Within r²SCAN ΔSCF on r²SCAN+rVV10 geometries, a surface Ti atom (bonded to 5 N, and to C of the adsorbate; level with the adsorbate-free surface's top heavy atom) beside intact adsorbed MeCHO on bare TiN(100) (coverage 0.86 per nm²) (remark: its lab check passed, but had no case like this; its calibration, in a metal, may not carry over) is found to have a core-level Ti 2p3/2 binding energy (from the Fermi level, calibrated to one measured line) of 454.99 eV. A Ti atom (in Cl3Ti; bonded to 3 Cl, and to 2 Si and 2 Ti of the surface) of reacted TiCl4 (split into Cl3Ti (on Si and Ti) and Cl (on Ti)) on TiSi2(001) (Strukturbericht C54, clean surface) (at a coverage of 0.64/nm²) was studied in RPBE ΔSCF on r²SCAN+rVV10 geometries (remark: its lab check passed, but had no case like this; the thin slab distorts; the surface is metastable, as it has a lower form; its calibration, in a metal, may not carry over; other products may be lower; less sure for a transition metal in a compound), where its core-level Ti 2p3/2 binding energy (from the Fermi level, calibrated to one measured line) equals 454.39 eV.